DFT results

Crystal  Symmetry  Method  Calculated band gap [eV]
InSb2AlP3As  Amm2  HSEsol  0.00
NaCd2GaSe4  Pmn2_1  DSH  2.72